{"compound": "Li₃Hg₂In₃Se₈", "space_group": "P-4", "method": "PET-OMat-S (machine-learned potential)", "B0 [GPa]": 33}
{"compound": "WPO₄F", "space_group": "C2/c", "system": "ε_biax = -1% in the (001) plane", "method": "PET-OMat-S (machine-learned potential)", "mean atomic volume [Å3/atom]": 14}
{"compound": "Hf₂VS₄Se₂", "space_group": "P3m1", "system": "fixed Mo₂VS₄Se₂ cell", "method": "rev-vdW-DF2", "net magnetic moment μ [μB/atom]": 0.1}
{"compound": "YInRu₂O₇", "space_group": "Imma", "method": "r2SCAN meta-GGA", "remark": "not the ground state", "aggregate compressional wave velocity VP [km s⁻¹]": 7.005, "transverse wave speed cT in a polycrystalline solid [km s⁻¹]": 3.676, "Debye temperature from elastic wave velocities [K]": 540.4}
{"compound": "Ta₂Re", "space_group": "I4/mmm", "system": "fixed Ta₂Cr cell", "method": "DFT (PBEsol)", "elastic tensor component C13 [GPa]": 240.3, "elastic tensor component C33 [GPa]": 490.1, "elastic tensor component C44 [GPa]": 165.1, "Voigt-Reuss-Hill Poisson ratio ν_VRH": 0.301, "aggregate compressional wave velocity VP [km s⁻¹]": 5.293, "transverse wave speed cT in a polycrystalline solid [km s⁻¹]": 2.823}
{"compound": "cubic Laves phase YCo2", "space_group": "Fd-3m", "system": "+0.8% biaxial strain in the (111) plane", "method": "PBEsol+DMFT", "largest screened d-shell local moment in the paramagnetic phase [μ_B]": 0.357, "largest instantaneous d-shell magnetic moment [μ_B]": 1.489, "ratio of the quasiparticle effective mass to the band mass": 1.641}
{"compound": "In₄Al₃P₂As₅", "space_group": "R3m", "method": "r2SCAN meta-GGA", "lattice parameter a [angstrom]": 4.142, "c [angstrom]": 71.27, "crystallographic density Dx [g/cm³]": 4.596, "⟨dNN⟩ [angstrom]": 2.496}
{"compound": "La₂AgGa", "space_group": "Fm-3m", "system": "fixed La₂AgSi cell", "method": "optB86b-vdW", "average DOS within approximately ±0.2 eV of the Fermi level [states/eV per atom]": 1.090, "average Fermi velocity [10⁵ m/s]": 2.851}